* rhombohedral bismuth selenide (space group #166), Nb-on-Bi substitution: DD-RSH-CAM (remark: spin-orbit coupling matters here, and is left out; less sure for a partly filled d or f shell; this method missed its lab check) ε(+1/+2) − E_v 0.52 eV, E_c − ε(+1/+2) 0.23 eV
* cubic Zn4SeS3 (space group #215), interstitial Ta, chemically ordered alloy: DD-RSH-CAM (remark: a lower state may be missing; spin-orbit coupling matters here, and is left out; less sure for a partly filled d or f shell; a charge may not be stable; an unsure finite-size correction; this method missed its lab check) ε(+4/+5) − E_v 0.01 eV, E_c − ε(+4/+5) 3.70 eV